Computed values

| Compound | System | Method | Remark | Interfacial Ti–Ru contact density (Ti in the film, Ru in the electrode) [per nm²] | Shortest contact distance between film Ti and electrode Ru atoms [Å] | Average length of interfacial contacts between Ti atoms of the film and Ru atoms of the electrode [Å] |
|---|---|---|---|---|---|---|
| shorted capacitor of tetragonal (P4mm) PbZr0.5Ti0.5O3 (001) between Ru(0001) electrodes | 11 cation planes thick, ending in (Zr,Ti)O2, ordered alloy, hcp Ru strained to fit the film, abrupt single-domain model, at the interface that the polarization points away from | r2SCAN+rVV10 | not checked against measurements | 12.6 | 2.71 | 3.15 |